Calculated properties

## solid In(C5H10NOS)(Et)2 (C5H10NOS has SMILES CCN(CC)C(=O)[S-]), molecules joined by long bonds, space group P21/c, 4 formula units per primitive cell
rev-vdW-DF2 results
remark: this method missed its lab check on differences between like compounds; probably too high, as the crystal has no thermal expansion or disorder
sublimation entropy at 298 K and 1 bar: 269 J/(mol K)

## solid Ga(C2H6Se)Cl3 (C2H6Se has SMILES C[Se]C), molecular crystal, space group Pbcm, 4 formula units per primitive cell
rev-vdW-DF2 results
remark: this method missed its lab check on differences between like compounds; probably too high, as the crystal has no thermal expansion or disorder
sublimation entropy at 298 K and 1 bar: 207 J/(mol K)